First-principles data

When an ordered alloy with Mo on 1 of 16 W sites in W (Im-3m) (neutral W15Mo cell of symmetry Pm-3m, in tension along [100], other stresses relaxed) is calculated with r2SCAN meta-GGA (remark: not checked against measurements; earlier instabilities weren't tested), the ideal tensile strength (first peak of the true stress) is 32.3 GPa and the engineering tensile strain at the peak stress is 15 %.

When the recoil ejection of SiBr from the surface of p(2×2)-reconstructed Si(100) slab (initially adsorbate-free, tilted dimers) with Br added at a surface density of 5.1 nm⁻² (kick along the outward normal to the group SiBr as a whole, which has 3 Si-Si bonds to the surface and whose Si lies 2.10 Å below the highest atom, 1.18 nm² cell at 0 K, one trajectory after a recoil of 17.2 eV) is calculated with r²SCAN molecular dynamics, the gain in potential energy (at 77.57 fs) is 8.02 eV, the gain in potential energy (at 90.94 fs) is 8.32 eV and the gain in potential energy (at 102.69 fs) is 8.10 eV.

We ran r2SCAN meta-GGA on an O atom (bonded to 3 Ga at 1.86 to 1.91 Å) (the lower in coupling of 2 such) in amorphous gallium-zinc oxide (5:1 Ga:Zn) (defect-free, quenched sample 3) (remark: such values missed their lab check; a learned potential made the glass) and found that its quadrupole coupling C_Q of ¹⁷O is 5.72 MHz and its field-gradient asymmetry η is 0.13.

When the band of the symmetric C-H stretch of CH3 bonded to C (mixed with the antisymmetric C-H stretch of CH2 bonded to C and N; the higher in wavenumber of 2 such; one mode per cell) at the reacting site before the step (O)2Hf(NEtMe)2* + H2O → (O)2Hf(NEtMe)(OH)* + HNEtMe (earlier: Hf(NEtMe)4 binds at O-H and loses NEtMe as HNEtMe, then the grafted group loses NEtMe as HNEtMe to another O-H) on amorphous SiO2 with 4.1 OH per nm² (1.5 nm² cell) is calculated with rev-vdW-DF2 (remark: not checked against measurements; one small patch, and a learned potential made the glass), the infrared intensity (per cell, field normal to the surface) is 0.1 km/mol.

When an In atom (with a share of the trapped electrons; neighbours O at 2.18, 2.19, 2.20 and 2.30 Å; nearest metal In at 3.03 Å; 1.41 Å from the defect) at an O vacancy with one H 3.4 Å away (charge -1; as H on metal; the missing O was bonded to 1 In, 1 Ga and 2 Zn; the metals nearest to the vacant site are In at 1.4 Å, In at 2.1 Å, In at 2.1 Å, Zn at 3.0 Å and Ga at 3.4 Å) in a-InGaZnO (In:Ga:Zn = 4:2:3) is calculated with HSE06 ΔSCF on r²SCAN geometries (remark: not checked against measurements; a learned potential made the glass; metals trap two of the electrons, and in HSE06 such forms are almost never as stable as charge +1; without the cell's charged background, about 0.2 eV higher per unit of positive charge), the core-level In 3d binding-energy shift (relative to its element's mean in the defect-free film) is -0.43 eV.

We ran r²SCAN+rVV10 on a gain peak (mostly the bend of CH bonded to two C, Pt and Ru; the lower in wavenumber of 2 such) in the infrared difference spectrum (after less before, reacting groups only, field normal to the surface, 20 cm-1 line width) of the step Pt(MeCp)Me3 → C9H15Pt* + H* (Pt(MeCp)Me3 dissociates at a C-H bond of the ring's methyl) on bare Ru(0001) surface (1.0 nm² cell) (remark: such values missed their lab check in r2SCAN+rVV10; the product may have lower forms) and found that its harmonic wavenumber is 1316 cm-1.

When an O atom (bonded to 1 In and 3 Zn; 2.76 Å from the defect) at an O vacancy holding one H (charge -1; as H on metal; the missing O was bonded to 1 Ga and 3 Zn; nearest metals Zn at 1.9 Å, Zn at 2.0 Å, Ga at 2.1 Å, Zn at 2.7 Å and Ga at 2.8 Å) in amorphous In-Ga-Zn oxide (In:Ga:Zn = 1:3:6) is calculated with r2SCAN meta-GGA (remark: not checked against measurements; a learned potential made the glass; metals trap two of the electrons, and in HSE06 such forms are almost never as stable as charge +1; without the cell's charged background, about 0.2 eV higher per unit of positive charge; with the core hole its sign may differ), the initial-state O 1s binding-energy shift (relative to its element's mean in the defect-free film) is 0.55 eV and the initial-state O 1s binding-energy shift (relative to the same atom without the defect) is 0.24 eV.

When the V_O+H complex in a-InSnO with In:Sn = 5:1 (mean over sites) is calculated with HISS + transition-state theory with r²SCAN prefactors (remark: a learned potential made the glass; not checked against measurements; in r2SCAN it would probably ionise first at most sites), the log10 of the lowest-barrier hop's rate per second (charge +1, H moves among the metals, at 100 °C) is -9.4, the log10 of the lowest-barrier hop's rate per second (charge +1, H moves among the metals, at 250 °C) is -2.9 and the log10 of the lowest-barrier hop's rate per second (charge +1, H moves among the metals, at 400 °C) is 0.7.

We ran TASK on a missing As atom near the interface of Al2O3 on In0.5Ga0.5As(001) terminated by cations (4.9 Å into the In0.5Ga0.5As from interface 1, the upper cation-terminated (001) face of In0.5Ga0.5As against Al2O3, at a site bonded to 2 Ga + 2 In) (remark: one site in one model; one charge is only metastable; includes a wider rearrangement of the stack; not converged with the cell's size; the same calculation in HSE06 missed its lab check) and found that its transition level above valence band of In0.5Ga0.5As (+3/+1) is -0.61 eV and its transition level above valence band of In0.5Ga0.5As (+2/+1) is -0.85 eV.

When selenium on the nitrogen sublattice at a threading mixed dislocation with b = 1/3⟨11-23⟩ in GaN (P63mc) (Burgers vector 1/3⟨11-23⟩, line along [0001], glide plane (1-100), lowest core structure found, one defect per 10.4 Å of line) is calculated with r2SCAN meta-GGA (remark: this method missed its lab check in Si; may not be converged with the cell's size; the clean core glided as it trapped holes), the binding energy to the dislocation (positive if they attract, Fermi level 0.5 eV above the valence band) is 2.62 eV and the binding energy to the dislocation (positive if they attract, Fermi level 1.99 eV above the valence band) is 3.80 eV.

We ran r2SCAN meta-GGA on a Ga atom (bonded to 4 O; 2.38 Å from the defect) at an O vacancy with one H 2.4 Å away (charge -1; as H on metal; the missing O was bonded to 4 Ga; the metals nearest to the vacant site are Ga at 1.2 Å, Ga at 1.5 Å, Ga at 3.2 Å, Ga at 3.4 Å and Ga at 3.4 Å) in amorphous Ga2O3 (remark: such values missed their lab check; a learned potential made the glass; metals trap two of the electrons) and found that its quadrupole coupling C_Q of ⁷¹Ga is 18.5 MHz and its field-gradient asymmetry η is 0.89.

We ran rev-vdW-DF2//r²SCAN+rVV10 on the reaction O-AlMe(OiPr)* + H2O2 → O-Al(OMe)(OiPr)* + H2O (oxidant's insertion; following O-H* + AlMe2(OiPr) → O-AlMe(OiPr)* + CH4; the grafted Al is bonded to one O and one OH of the surface) on hydroxylated α-Al2O3(0001), with 15.3 bridging OH per nm² (1.37 nm² cell) (remark: not checked against measurements) and found that its activation barrier (from the adsorbed state) is 0.46 eV, its transition-state energy (relative to the separated reactants) is -0.51 eV, its reverse barrier (from the adsorbed products) is 3.98 eV and its overall barrier (largest rise from any state to a later one, desorption included) is 0.68 eV.

We ran PBEsol on rescaled r²SCAN geometries on an isolated 2.88 nm thick (101) slab of Al3Ti (I4/mmm) (D022 structure, 33 atomic layers, both faces Al-terminated and cut 0.87 Å above the next Al layer) (remark: this method missed its lab check on elements' work functions) and found that its work function is 4.04 eV.

We ran DFT-LDA on a bilayer of BiTeCl (Te-Bi-Cl from the bottom) on BiTeCl (Cl-Bi-Te from the bottom) in AcB BcA stacking (sites lettered from the bottom, anions in capitals) (remark: not checked against measurements) and found that its energy relative to AcB CaB stacking is 114.46 meV per unit cell and its interlayer spacing between the facing atomic planes is 3.898 Å.

When the Ce_{In} defect in InAl3P4 (P-43m) (an ordered alloy, with the pure elements as reservoirs) is calculated with r²SCAN with HSE06 band edges (remark: not checked against measurements), the formation energy with Fermi level in mid gap is -0.17 eV and the most stable charge with Fermi level in mid gap is 0.00 e.

When a freestanding nanowire (growth direction [10-10], diameter 0.58 nm) of TaSi2 (P6222) (15 atoms per repeat, as Ta5Si10, 300 K, current along the wire) is calculated with RPBE on rescaled r²SCAN geometries (remark: not checked against measurements; partly reconstructed from the ideal cut), the ballistic conductance (Fermi level shifted by -0.2 eV) is 0.994 G₀, the ballistic conductance (Fermi level shifted by -0.1 eV) is 1.05 G₀, the ballistic conductance (Fermi level shifted by +0.1 eV) is 1.99 G₀ and the ballistic conductance (Fermi level shifted by +0.2 eV) is 1.98 G₀.